Compound	Case	Method	Remark	Ground-state N partial charge from intrinsic atomic orbitals [e]
pseudomorphic Al$_{0.25}$Ga$_{0.75}$N layer on a GaN(0001) substrate	N atom (bonded to 1 Al at 1.90 Å and 3 Ga at 1.96 Å; 1.0 Å into the Al0.25Ga0.75N from the interface at the Ga face (0001) of GaN) in a stack	HSE06 hybrid DFT	one small model of the interface; the alloy is an ordered stand-in	-0.91